formula	symmetry	system	method	result
ordered Ge$_{1.5}$Si$_{1.5}$N$_4$	R3, no. 146	neutral Ge vacancy defect, 28-atom supercell	DFT-r2SCAN	total magnetization of the cell 4 μB; highest spin moment of any atom 0.569 μB
Li$_2$NbSbO$_6$	R3, no. 146	neutral Li antisite on the Nb site, 40-atom supercell, referenced to the pure elements	MACE-MPA-0+D3(BJ) (machine-learned potential)	E$_f$ 10.63 eV
ordered Sn$_{0.5}$Si$_{0.5}$O$_2$	Pc, no. 7	N-on-O substitution (site 3 of 4), dopant: N, 12.5%	DFT-PBEsol	total magnetization of the cell 1 μB; highest spin moment of any atom 0.570 μB
Si$_2$Ge$_4$As$_3$P$_3$	-	free-standing 2D crystal	PET-OMAD-S (machine-learned potential)	heat of formation -0.03 eV atom⁻¹
Fe (elemental iron)	-	(001) surface slab, ≈13 Å thick, Fe → Mo substitution at the outermost Fe sites	DFT-PBE	calculated band gap E$_g$ 0.00 eV
Zn$_3$SSe$_2$	P3m1, no. 156	(11-20) facet, t$_{film}$ = 8.0 Å	PET-MAD-S 1.6 (machine-learned potential)	surface energy per unit area 0.45 J m-2
K$_2$NaAlF$_6$ (dipotassium sodium aluminum hexafluoride)	Fm-3m, no. 225	neutral K vacancy defect, 40-atom supercell, referenced to the pure elements	DFT-PBEsol	E$_f$ 6.55 eV
ordered WS$_{1.75}$Te$_{0.25}$	P3m1, no. 156	Cl-on-S substitution (site 2 of 7), 1/21 substitution	PBE+D3(BJ)	a 3.194 Å; lattice parameter c 24.71 Å; average bond length at the dopant site (3 nearest neighbors) 2.536 Å; relative change in volume per atom 0.382 %